First-principles data

crystal, symmetry, method, result, experiment
AgNbO3 (silver niobate), R3c, r²SCAN, ρ_calc 6.73 g cm⁻³; decomposition energy (negative if stable) 15 meV atom⁻¹; cohesive energy per atom 5.64 eV/atom, AgNbO3 (perovskite type): density = 6.782 g/cm³ (X-ray cell volume)
BaNdCr2O6, Fm-3m, PBE, ρ_calc 6.78 g cm⁻³; decomposition energy (negative if stable) 94 meV atom⁻¹; density of states at the Fermi level 0.46 per eV per atom, -